First-principles data

Li3AgI4 (Pc) by HSE06 => E − E(I-42m ordering) 0.323 meV per atom
triclinic C44H34N2Se6 (P-1) by rVV10 => minimum optical phonon frequency ω_min at the Γ point (imaginary modes negative) 23.81 1/cm
tetragonal Ni3Pt4Cu (P4/mmm), uniaxially strained by +3% along [001] by GAM => volume 13.8 Å3/atom
tetragonal SnBiO4 (I-4m2) by r²SCAN => E_f -1.36 eV per atom
rhombohedral CS14 (R-3m), under an applied pressure of 1.5 GPa by r2SCAN+D3(BJ) => minimum optical phonon frequency ω_min at the Γ point (imaginary modes negative) 36.24 1/cm
tetragonal Ba4SnCl10 (I4/m) by PET-MAD-S 1.6 (machine-learned potential) => C44 8.85 GPa, Poisson's ratio (Hill) 0.343, speed of sound (longitudinal, polycrystalline) 3.762 km s⁻¹, isotropic aggregate VS 1.839 km s⁻¹, Debye temperature from elastic constants 194.3 K
hexagonal LuScCu2Si2 (P-6m2) by PET-OMat-S (machine-learned potential) => volume 16.7 Å3/atom
hexagonal CaLaScCu6 (P6/mmm) by r²SCAN (remark: without LO-TO splitting) => highest-frequency Γ mode without LO–TO splitting 248 1/cm
rhombohedral CsKInBi (R3m) by LDA => volume 39.2 Å3/atom
orthorhombic Ti3C2N (Immm), under an applied pressure of 3 GPa by r²SCAN => volume 9.8 Å3/atom
A15 Nb3Al (Pm-3n) by PBEsol+DMFT => largest lasting magnetic moment of any d shell in the paramagnetic regime 0.199 μ_B, max. instantaneous d moment 1.744 μ_B, m*/m_band 1.137
orthorhombic Co3Al2B2 (Cmmm) by GGA-PBEsol => Debye temperature from elastic constants 619.8 K
tetragonal Ba2PbGeO6 (P4/mmm) by GGA-PBEsol => crystallographic density Dx 7.742 g/cc, mean nearest-neighbour (NN) spacing 2.149 Å, cell length a 4.131 Å, c-axis lattice parameter 8.175 Å, average of the 6 shortest interatomic distances from the Pb site 2.123 Å
trigonal In3GaAs2Sb2 (P3m1) by r2SCAN+D3(BJ) (remark: doubtful: it includes the strain energy of another functional's geometry) => E_f -0.23 eV per atom
Fe2CoPt8 (C2/m) by SevenNet-l3i5 (machine-learned potential) (remark: doubtful: it relaxed to a cell whose proportions differ from the given one's by over 8%) => bulk elastic modulus 274 GPa
tetragonal Ag2UO4 (I4/mmm) by SevenNet-0 (machine-learned potential) => E_f -1.76 eV per atom